| Formula | Space group | System | Theory | Remark | Result |
|---|---|---|---|---|---|
| orthorhombic Ag<sub>3</sub>PSe<sub>4</sub> | Pmn2<sub>1</sub>, #31 | Sb dopant on a Se site (Sb<sub>Se</sub>) (site 1 of 3), 1/16 substitution | GGA-PBEsol | doubtful: the moment doesn't fit the electron count, so bands are partly filled on this k-mesh | total spin moment m<sub>s</sub> of the cell 0.778 Bohr magnetons; largest local spin magnetic moment μ<sub>spin</sub> 0.163 Bohr magnetons |
| rhombohedral Bi<sub>2</sub>GeMnS<sub>6</sub> | R3, #146 | Mg dopant on a Bi site (Mg<sub>Bi</sub>) (site 1 of 2), 1/6 substitution | BEEF-vdW | not the ground state; doubtful: the moment doesn't fit the electron count, so bands are partly filled on this k-mesh | total spin moment m<sub>s</sub> of the cell 10.24 Bohr magnetons; largest local spin magnetic moment μ<sub>spin</sub> 3.908 Bohr magnetons |
| orthorhombic O<sub>2</sub>Si | Pmma, #51 | neutral Si vacancy defect (Vac<sub>Si</sub>) (site 2 of 2), simulation box of 36 atoms | r²SCAN+D4 | - | total spin moment m<sub>s</sub> of the cell 4 Bohr magnetons; largest local spin magnetic moment μ<sub>spin</sub> 0.757 Bohr magnetons |
| monoclinic AlNaSe<sub>2</sub> | C2/c, #15 | I dopant on a Se site (I<sub>Se</sub>), 1/16 substitution | AM05 | doubtful: the moment doesn't fit the electron count, so bands are partly filled on this k-mesh | total spin moment m<sub>s</sub> of the cell 0.890 Bohr magnetons; largest local spin magnetic moment μ<sub>spin</sub> 0.398 Bohr magnetons |
| wurtzite-stannite Cu<sub>2</sub>MgS<sub>4</sub>Si | - | Ni dopant on a Mg site (Ni<sub>Mg</sub>), 1/4 substitution | r²SCAN | - | total spin moment m<sub>s</sub> of the cell 2 Bohr magnetons; largest local spin magnetic moment μ<sub>spin</sub> 1.289 Bohr magnetons |
| tetragonal MnRh<sub>2</sub>S<sub>4</sub> | I4<sub>1</sub>/amd, #141 | Al dopant on a Rh site (Al<sub>Rh</sub>), 1/8 substitution | r²SCAN+rVV10 | - | total spin moment m<sub>s</sub> of the cell 0.000 Bohr magnetons; largest local spin magnetic moment μ<sub>spin</sub> 4.162 Bohr magnetons |
| tetragonal Ag<sub>2</sub>MgS<sub>4</sub>Si | I-42m, #121 | neutral Mg vacancy defect (Vac<sub>Mg</sub>), simulation box of 32 atoms | DFT-LDA | - | total spin moment m<sub>s</sub> of the cell 0.000 Bohr magnetons; largest local spin magnetic moment μ<sub>spin</sub> 0.000 Bohr magnetons |
| W2Mo2STe7 | P3m1 | neutral Te vacancy (site 5 of 7), 36-atom cell | r²SCAN | - | total spin moment m<sub>s</sub> of the cell 2.019 Bohr magnetons; largest local spin magnetic moment μ<sub>spin</sub> 0.648 Bohr magnetons |
| tetragonal C<sub>4</sub>HgMnN<sub>4</sub>S<sub>4</sub> | I-4, #82 | As dopant on a S site (As<sub>S</sub>), 1/8 substitution | AM05 | - | total spin moment m<sub>s</sub> of the cell 11 Bohr magnetons; largest local spin magnetic moment μ<sub>spin</sub> 3.779 Bohr magnetons |
| Ge<sub>2</sub>InNaO<sub>6</sub> pyroxene | - | N dopant on an O site (N<sub>O</sub>) (2-fold site), 1/24 substitution | DFT-LDA | - | total spin moment m<sub>s</sub> of the cell 1 Bohr magnetons; largest local spin magnetic moment μ<sub>spin</sub> 0.865 Bohr magnetons |
| cubic Au<sub>3</sub>NbTe<sub>4</sub> | P-43m, #215 | Cd dopant on an Au site (Cd<sub>Au</sub>), 1/12 substitution | mBEEF | - | total spin moment m<sub>s</sub> of the cell 1 Bohr magnetons; largest local spin magnetic moment μ<sub>spin</sub> 0.384 Bohr magnetons |
| orthorhombic HKS | Pmc2<sub>1</sub>, #26 | P dopant on a S site (P<sub>S</sub>) (site 2 of 2), 1/8 substitution | DFT-LDA | - | total spin moment m<sub>s</sub> of the cell 1 Bohr magnetons |
| scheelite O<sub>4</sub>ScV | - | Lu dopant on a vanadium site (Lu<sub>V</sub>), 1/8 substitution | TASK | - | total spin moment m<sub>s</sub> of the cell 2 Bohr magnetons; largest local spin magnetic moment μ<sub>spin</sub> 0.286 Bohr magnetons |
| KAgCl3 | C2/c | Sr substituting for K, 1 in 6 | r²SCAN | doubtful | total spin moment m<sub>s</sub> of the cell 0.100 Bohr magnetons; largest local spin magnetic moment μ<sub>spin</sub> 0.134 Bohr magnetons |
| trigonal Cs<sub>2</sub>IrO<sub>6</sub>Pd | P-3m1, #164 | neutral native Cs interstitial (Cs<sub>i</sub>), simulation box of 30 atoms | r²SCAN | not the ground state | total spin moment m<sub>s</sub> of the cell 8 Bohr magnetons; largest local spin magnetic moment μ<sub>spin</sub> 1.216 Bohr magnetons |
| Hf3ZrFe4 | P4/mmm | Co substituting for Fe (next to 4 Hf and 4 Zr), 1 in 16 | GGA-PBEsol | doubtful | total spin moment m<sub>s</sub> of the cell 1.565 Bohr magnetons |
| ClScSe | - | neutral Se vacancy defect (Vac<sub>Se</sub>) in a sheet, simulation box of 36 atoms | DFT-LDA | doubtful: the moment doesn't fit the electron count, so bands are partly filled on this k-mesh | total spin moment m<sub>s</sub> of the cell 0.502 Bohr magnetons; largest local spin magnetic moment μ<sub>spin</sub> 0.146 Bohr magnetons |
| InP | - | Ti dopant on an In site (Ti<sub>In</sub>), 1/16 substitution | mBEEF | - | total spin moment m<sub>s</sub> of the cell 1 Bohr magnetons; largest local spin magnetic moment μ<sub>spin</sub> 0.873 Bohr magnetons |
| cubic CrF<sub>6</sub>K<sub>2</sub>Na | Fm-3m, #225 | Co dopant on a Cr site (Co<sub>Cr</sub>), 1/4 substitution | GGA-PBEsol | doubtful: the moment doesn't fit the electron count, so bands are partly filled on this k-mesh | total spin moment m<sub>s</sub> of the cell 12.27 Bohr magnetons; largest local spin magnetic moment μ<sub>spin</sub> 2.934 Bohr magnetons |
| monoclinic K<sub>2</sub>S<sub>4</sub>SbY | P2/m, #10 | neutral Y on the K site (Y<sub>K</sub>) (site 1 of 2), simulation box of 32 atoms | WC | doubtful: the moment doesn't fit the electron count, so bands are partly filled on this k-mesh | total spin moment m<sub>s</sub> of the cell 0.666 Bohr magnetons; largest local spin magnetic moment μ<sub>spin</sub> 0.316 Bohr magnetons |
| Br<sub>6</sub>CdV<sub>2</sub> | - | neutral Br vacancy defect (Va<sub>Br</sub>) (next to 3 V) in a sheet, simulation box of 27 atoms | GGA-PBEsol | not the ground state | total spin moment m<sub>s</sub> of the cell 19 Bohr magnetons; largest local spin magnetic moment μ<sub>spin</sub> 2.728 Bohr magnetons |
| rhombohedral Ag<sub>3</sub>NO<sub>3</sub>Se | R3c, #161 | P dopant on a Se site (P<sub>Se</sub>), 1/4 substitution | rev-vdW-DF2 | - | total spin moment m<sub>s</sub> of the cell 0.999 Bohr magnetons; largest local spin magnetic moment μ<sub>spin</sub> 0.183 Bohr magnetons |
| CoPS | Pmn21 | neutral Co-on-S antisite, 24-atom cell | r²SCAN | - | total spin moment m<sub>s</sub> of the cell 3 Bohr magnetons; largest local spin magnetic moment μ<sub>spin</sub> 2.092 Bohr magnetons |
| Bi<sub>2</sub>F<sub>12</sub>Zn | - | O dopant on a F site (O<sub>F</sub>) (site 2 of 6) in a sheet, with 2.78% oxygen | r²SCAN+D3(BJ) | - | total spin moment m<sub>s</sub> of the cell 1 Bohr magnetons; largest local spin magnetic moment μ<sub>spin</sub> 0.893 Bohr magnetons |